Within rev-vdW-DF2, the band of the O-H stretch of hydrogen-bonded OH bonded to Si (the higher in wavenumber of 2 such; one mode per cell) at the reacting site after the step O-H* + SiMe2(NMe2)2 → O-SiMe2(NMe2)* + HNMe2 on hydroxylated α-cristobalite SiO2(101) (single silanols, 4.9 OH/nm²) (1.6 nm² cell) (remark: the product may have lower forms) is found to have a mean length of the stretching bonds of 0.989 Å.
An O atom (bonded to 1 In, 1 Ga and 2 Zn at 1.93 to 2.19 Å) in a-InGaZnO4 (cooling rate 270 K/ps) (defect-free, quenched sample 1) was studied in r²SCAN with semicore states (remark: such values missed their lab check; a learned potential made the glass), where its quadrupole coupling C_Q of ¹⁷O equals 1.28 MHz.
A C atom (bonded to 3 H and N; one of 6 alike) of intact adsorbed ZrCp(NMe2)3 on hydroxylated monoclinic HfO2(-111) surface (2.3 terminal OH/nm², 2.3 bridging OH/nm²) (coverage 0.76 per nm²) was studied in HSE06 ΔSCF on r²SCAN+rVV10 geometries (remark: not checked against measurements), where its core-level C 1s binding-energy shift (relative to C bonded to 3 H and N in gaseous ZrCp(NMe2)3) equals -0.07 eV.
HF adsorbed on Ru(0001) precovered with 5.9 I per nm² (1.02 nm² cell) was studied in rev-vdW-DF2, where its F-H bond length within the adsorbate equals 0.96 Å.